Simulation summary

HSE06-D3(BJ)//r2SCAN+rVV10 gives the reaction O-H* + Mo(cht)(CO)3 → O-Mo(CO)3(cht·H)* (Mo(cht)(CO)3 = tricarbonyl(cycloheptatriene)molybdenum) at a full inhibitor layer of acetic acid (bound by AcOH + OH* → C2H3O2* + H2O; 3.4 per nm²) on amorphous SiO2 surface with an OH density of 4.1 nm⁻² (supercell area of 1.45 nm²) (remark: not checked against measurements; one patch of a glass that a learned potential made; the slab has a lower form) a transition-state energy (relative to the separated reactants) of 1.42 eV, an activation barrier (from the adsorbed state) of 2.19 eV, a shift of the transition-state energy by the inhibitor (inhibited less uninhibited surface, each at its best site) of 1.44 eV and a reaction energy (from the separated reactants to the adsorbed products) of 0.96 eV.